DFT results

r²SCAN predicts that selenium on the nitrogen site at the (10-10) inversion domain boundary (IDB*) in InN in P6₃mc (charge state +1) has a Q_Bader(Se), site nearest the fault plane of -0.97 e, a d_min(Se–X) at the site nearest the fault plane, X = any neighboring atom of 2.536 Å, a Bader charge of Se far from the fault of -0.95 e and a nearest-neighbor distance of Se far from the fault of 2.558 Å.

r2SCAN (VASP) gives Se on Ge's site at the I3 (T2) stacking fault on (0001) in Ge in P63/mmc (charge 0) a Q_Bader(Se), site nearest the fault plane of -0.5 e, a d_min(Se–Ge) at the site closest to the fault plane of 2.611 Å, an off-center displacement of Se at the site closest to the fault plane of 0.01 Å, a Bader charge of Se far from the fault of -0.5 e, a d_min(Se–Ge) far from the fault of 2.623 Å and a Se off-site displacement (far from the fault plane) of 0.01 Å.